First-principles data

1. Ag2GeHgS2Te2 in Fmm2, neutral Hg vacancy defect (VHg), 32-site supercell: HSE density of states within about 0.4 eV of the Fermi level 0.230 states/eV per atom